diamond cubic Si, Ge$_\text{Si}$–C$_\text{i}$ pair, charge +1, spin 1/2, about Cs symmetry, nucleus: C with 3 Si at 1.77 to 1.85 Å, part of the defect and with the most spin by PBEsol on HSE06 geometries (remark: sensitive to the k-mesh) -> net unpaired spin inside the atomic Voronoi polyhedron 0.191 electrons